r2SCAN+rVV10 gives polar orthorhombic (Pca21) HfO2 with Al on 6.25% of the cation sites and Nb on 6.25% of the cation sites ((001) thin film under 0% biaxial strain, one quasirandom Hf28Al2Nb2O64 supercell) an average Z*_Born(Al) of 3.43 e, an average Z*_Born(Hf) of 5.21 e, an average Z*_Born(Nb) of 6.09 e and an average Z*_Born(O) of -2.57 e. r2SCAN+rVV10 predicts that Al-doped m-Hf0.5Zr0.5O2 (P21/c), 6.25 cat% Al, with 1.56% compensating O vacancies (-2% biaxial strain relative to the polar phase's (001) plane, lowest-energy orientation for this phase, one Hf15Zr15Al2O63 SQS cell) has an average Z*_Born(Al) of 3.37 e, an average Z*_Born(Hf) of 5.13 e, an average Z*_Born(Zr) of 5.23 e and an average Z*_Born(O) of -2.57 e. r2SCAN+rVV10 predicts that wurtzite AlN with Mg on 25% of the cation sites and Zr on 25% of the cation sites, with the dopants filling whole columns along c (stress-free, Al24Mg12Zr12N48 cell) has a mean Born effective charge of Al, ⊥ c of 2.65 e, an average Born effective charge of Al along the c axis of 2.71 e, a mean Born effective charge of Mg, ⊥ c of 1.90 e, an average Born effective charge of Mg along the c axis of 2.18 e, a mean Born effective charge of Zr, ⊥ c of 3.76 e and an average Born effective charge of Zr along the c axis of 4.40 e. r2SCAN+rVV10 gives wz-AlN with a cation-site Yb concentration of 33.3% (no applied stress, one SQS realization with cell contents Al32Yb16N48) a mean Born effective charge of Al, ⊥ c of 2.62 e, an average Born effective charge of Al along the c axis of 2.73 e, a mean Born effective charge of Yb, ⊥ c of 2.93 e, an average Born effective charge of Yb along the c axis of 3.20 e, a mean Born effective charge of N, ⊥ c of -2.72 e and an average Born effective charge of N along the c axis of -2.89 e. r2SCAN+rVV10 predicts that wz-Al0.67Sc0.33N with a cation-site La concentration of 8.33% ((0001) thin film under 0% biaxial strain, one quasirandom Al28Sc16La4N48 supercell) has a mean Born effective charge of Al, ⊥ c of 2.67 e, an average Born effective charge of Al along the c axis of 2.74 e, a mean Born effective charge of Sc, ⊥ c of 3.05 e, an average Born effective charge of Sc along the c axis of 3.33 e, a mean Born effective charge of La, ⊥ c of 3.83 e and an average Born effective charge of La along the c axis of 3.77 e. r2SCAN+rVV10 predicts that O-deficient Al-doped monoclinic ZrO2 (P21/c), 6.25% of cations replaced by Al, 1.56% of O sites vacant to balance the dopant and 1.56% more vacant and uncompensated (no applied stress, one SQS realization with cell contents Zr30Al2O62) has an average Z*_Born(Al) of 3.35 e, an average Z*_Born(Zr) of 5.18 e and an average Z*_Born(O) of -2.61 e. r2SCAN+rVV10 predicts that Ca and Hf co-doped wurtzite AlN (25% and 25% of cation sites, respectively) (no applied stress, one SQS realization with cell contents Al24Ca12Hf12N48) has a mean Born effective charge of Al, ⊥ c of 2.67 e, an average Born effective charge of Al along the c axis of 2.79 e, a mean Born effective charge of Ca, ⊥ c of 2.19 e, an average Born effective charge of Ca along the c axis of 2.25 e, a mean Born effective charge of Hf, ⊥ c of 3.50 e and an average Born effective charge of Hf along the c axis of 3.79 e. r2SCAN+rVV10 gives Ca and Si co-doped wurtzite AlN (16.7% and 16.7% of cation sites, respectively) ((0001) thin film under +3% biaxial strain, one quasirandom Al32Ca8Si8N48 supercell) a mean Born effective charge of Al, ⊥ c of 2.60 e, an average Born effective charge of Al along the c axis of 2.74 e, a mean Born effective charge of Ca, ⊥ c of 2.15 e, an average Born effective charge of Ca along the c axis of 2.23 e, a mean Born effective charge of Si, ⊥ c of 3.12 e and an average Born effective charge of Si along the c axis of 3.13 e. r2SCAN+rVV10 predicts that Sc-doped wurtzite AlN (41.7% of cations replaced), dopants in full columns along [0001] (Al28Sc20N48 supercell, zero stress) has a mean Born effective charge of Al, ⊥ c of 2.68 e, an average Born effective charge of Al along the c axis of 2.68 e, a mean Born effective charge of Sc, ⊥ c of 3.05 e, an average Born effective charge of Sc along the c axis of 3.31 e, a mean Born effective charge of N, ⊥ c of -2.83 e and an average Born effective charge of N along the c axis of -2.94 e. r2SCAN+rVV10 predicts that wurtzite AlN with B on 16.7% of the cation sites, with the dopants filling whole columns along c (stress-free, Al40B8N48 cell) has a mean Born effective charge of Al, ⊥ c of 2.54 e, an average Born effective charge of Al along the c axis of 2.73 e, a mean Born effective charge of B, ⊥ c of 2.30 e, an average Born effective charge of B along the c axis of 2.25 e, a mean Born effective charge of N, ⊥ c of -2.50 e and an average Born effective charge of N along the c axis of -2.65 e. r2SCAN+rVV10 predicts that Ca and Ti co-doped wurtzite AlN (16.7% and 16.7% of cation sites, respectively) ((0001) thin film under +1% biaxial strain, one quasirandom Al32Ca8Ti8N48 supercell) has a mean Born effective charge of Al, ⊥ c of 2.67 e, an average Born effective charge of Al along the c axis of 2.79 e, a mean Born effective charge of Ca, ⊥ c of 2.19 e, an average Born effective charge of Ca along the c axis of 2.29 e, a mean Born effective charge of Ti, ⊥ c of 3.38 e and an average Born effective charge of Ti along the c axis of 3.61 e. r2SCAN+rVV10 gives wz-AlN with a cation-site Sc concentration of 33.3% ((0001) thin film under 0% biaxial strain, one quasirandom Al32Sc16N48 supercell) a mean Born effective charge of Al, ⊥ c of 2.63 e, an average Born effective charge of Al along the c axis of 2.77 e, a mean Born effective charge of Sc, ⊥ c of 3.00 e, an average Born effective charge of Sc along the c axis of 3.24 e, a mean Born effective charge of N, ⊥ c of -2.76 e and an average Born effective charge of N along the c axis of -2.92 e. r2SCAN+rVV10 predicts that Al-substituted polar orthorhombic Hf0.5Zr0.5O2 with Al on 12.5% of cation sites and 3.12% of the O sites vacant to compensate it ((001) thin film under 0% biaxial strain, one quasirandom Hf14Zr14Al4O62 supercell) (remark: a more distorted form of the stress-free polar phase is lower) has an average Z*_Born(Al) of 3.33 e, an average Z*_Born(Hf) of 5.15 e, an average Z*_Born(Zr) of 5.24 e and an average Z*_Born(O) of -2.56 e. r2SCAN+rVV10 gives wurtzite AlN with Mg on 12.5% of the cation sites and Hf on 12.5% of the cation sites, with the dopants filling whole columns along c (stress-free, Al36Mg6Hf6N48 cell) a mean Born effective charge of Al, ⊥ c of 2.58 e, an average Born effective charge of Al along the c axis of 2.69 e, a mean Born effective charge of Hf, ⊥ c of 3.49 e, an average Born effective charge of Hf along the c axis of 4.19 e, a mean Born effective charge of Mg, ⊥ c of 1.86 e and an average Born effective charge of Mg along the c axis of 2.15 e. r2SCAN+rVV10 predicts that wurtzite Al0.75Sc0.25N with La on 8.33% of the cation sites ((0001) film at -3% biaxial strain, one quasi-random Al32Sc12La4N48 cell) has a mean Born effective charge of Al, ⊥ c of 2.62 e, an average Born effective charge of Al along the c axis of 2.74 e, a mean Born effective charge of La, ⊥ c of 3.82 e, an average Born effective charge of La along the c axis of 3.92 e, a mean Born effective charge of Sc, ⊥ c of 3.13 e and an average Born effective charge of Sc along the c axis of 3.24 e. r2SCAN+rVV10 gives wurtzite Al0.67Sc0.33N with Ga on 8.33% of the cation sites ((0001) film at +1% biaxial strain, one quasi-random Al28Sc16Ga4N48 cell) a mean Born effective charge of Al, ⊥ c of 2.65 e, an average Born effective charge of Al along the c axis of 2.78 e, a mean Born effective charge of Sc, ⊥ c of 3.00 e, an average Born effective charge of Sc along the c axis of 3.29 e, a mean Born effective charge of Ga, ⊥ c of 2.66 e and an average Born effective charge of Ga along the c axis of 2.88 e. r2SCAN+rVV10 predicts that Mg and Si co-doped wurtzite AlN (8.33% and 8.33% of cation sites, respectively) ((0001) thin film under -2% biaxial strain, one quasirandom Al40Mg4Si4N48 supercell) has a mean Born effective charge of Al, ⊥ c of 2.53 e, an average Born effective charge of Al along the c axis of 2.67 e, a mean Born effective charge of Mg, ⊥ c of 1.81 e, an average Born effective charge of Mg along the c axis of 1.93 e, a mean Born effective charge of Si, ⊥ c of 3.09 e and an average Born effective charge of Si along the c axis of 3.22 e. r2SCAN+rVV10 predicts that Ca and Zr co-doped wurtzite AlN (8.33% and 8.33% of cation sites, respectively) ((0001) thin film under +3% biaxial strain, one quasirandom Al40Ca4Zr4N48 supercell) has a mean Born effective charge of Al, ⊥ c of 2.59 e, an average Born effective charge of Al along the c axis of 2.77 e, a mean Born effective charge of Ca, ⊥ c of 2.10 e, an average Born effective charge of Ca along the c axis of 2.35 e, a mean Born effective charge of Zr, ⊥ c of 3.79 e and an average Born effective charge of Zr along the c axis of 4.38 e. r2SCAN+rVV10 predicts that Mg and Si co-doped wurtzite AlN (25% and 25% of cation sites, respectively) (no applied stress, one SQS realization with cell contents Al24Mg12Si12N48) has a mean Born effective charge of Al, ⊥ c of 2.57 e, an average Born effective charge of Al along the c axis of 2.71 e, a mean Born effective charge of Mg, ⊥ c of 1.84 e, an average Born effective charge of Mg along the c axis of 1.99 e, a mean Born effective charge of Si, ⊥ c of 3.08 e and an average Born effective charge of Si along the c axis of 3.14 e. r2SCAN+rVV10 predicts that wurtzite Al0.75Sc0.25N with Hf on 6.25% of the cation sites and compensating vacancies on 2.08% of the cation sites ((0001) film at -1% biaxial strain, one quasi-random Al32Sc12Hf3N48 cell) has a mean Born effective charge of Al, ⊥ c of 2.64 e, an average Born effective charge of Al along the c axis of 2.74 e, a mean Born effective charge of Sc, ⊥ c of 3.01 e, an average Born effective charge of Sc along the c axis of 3.33 e, a mean Born effective charge of Hf, ⊥ c of 3.65 e and an average Born effective charge of Hf along the c axis of 4.52 e. r2SCAN+rVV10 predicts that wurtzite AlN with Ca on 8.33% of the cation sites and Ti on 8.33% of the cation sites ((0001) film at 0% biaxial strain, one quasi-random Al40Ca4Ti4N48 cell) has a mean Born effective charge of Al, ⊥ c of 2.59 e, an average Born effective charge of Al along the c axis of 2.73 e, a mean Born effective charge of Ca, ⊥ c of 2.17 e, an average Born effective charge of Ca along the c axis of 2.38 e, a mean Born effective charge of Ti, ⊥ c of 3.46 e and an average Born effective charge of Ti along the c axis of 3.89 e. r2SCAN+rVV10 gives Mg and Hf co-doped wurtzite Al0.67Sc0.33N (8.33% and 8.33% of cation sites, respectively) (no applied stress, one SQS realization with cell contents Al24Sc16Hf4Mg4N48) a mean Born effective charge of Al, ⊥ c of 2.68 e, an average Born effective charge of Al along the c axis of 2.79 e, a mean Born effective charge of Sc, ⊥ c of 3.00 e, an average Born effective charge of Sc along the c axis of 3.31 e, a mean Born effective charge of Hf, ⊥ c of 3.61 e and an average Born effective charge of Hf along the c axis of 4.34 e. r2SCAN+rVV10 gives wurtzite AlN with Sc on 16.7% of the cation sites, with the dopants filling whole columns along c (stress-free, Al40Sc8N48 cell) a mean Born effective charge of Al, ⊥ c of 2.59 e, an average Born effective charge of Al along the c axis of 2.67 e, a mean Born effective charge of Sc, ⊥ c of 3.00 e, an average Born effective charge of Sc along the c axis of 3.34 e, a mean Born effective charge of N, ⊥ c of -2.65 e and an average Born effective charge of N along the c axis of -2.78 e. r2SCAN+rVV10 predicts that wz-AlN with a cation-site B concentration of 4.17% ((0001) thin film under -3% biaxial strain, one quasirandom Al46B2N48 supercell) has a mean Born effective charge of Al, ⊥ c of 2.52 e, an average Born effective charge of Al along the c axis of 2.66 e, a mean Born effective charge of B, ⊥ c of 2.32 e, an average Born effective charge of B along the c axis of 2.41 e, a mean Born effective charge of N, ⊥ c of -2.51 e and an average Born effective charge of N along the c axis of -2.65 e.